Calculated properties

PW91 gives tetragonal BaPbTi₂S₆ (#123) a DOS within ~0.2 eV of E_F of 0.289 states/eV per atom. DFT (PBE) predicts that rhombohedral NaAg₄Sb₂ (#166) has a DOS within ~0.2 eV of E_F of 0.292 states/eV per atom. GFN1-xTB (tight binding) predicts that 2H-NbS2 (P63/mmc) (at 4 GPa) has a DOS within ~0.2 eV of E_F of 1.352 states/eV per atom. DFT (PBEsol) predicts that hexagonal MgAuGa (#189) (-1% biaxial strain in the (11-20) plane) has a DOS within ~0.2 eV of E_F of 0.271 states/eV per atom, an energy difference ΔE with respect to the unstrained lattice of 1.501 meV per atom and an avg. in-plane stress (+ = tension) of -1.326 GPa. DFT (PBEsol) gives rhombohedral AgCu₂Sn (#166) (at 3 GPa) a DOS within ~0.2 eV of E_F of 0.222 states/eV per atom. DFT (r2SCAN) gives SrLi2Si2 (I4/mmm) a DOS within ~0.2 eV of E_F of 0.345 states/eV per atom. DFT (PBEsol) predicts that Re3Sb2S3 (P-62m) has a DOS within ~0.2 eV of E_F of 0.598 states/eV per atom. WC predicts that cubic YB₆ (#221) has a DOS within ~0.2 eV of E_F of 0.121 states/eV per atom.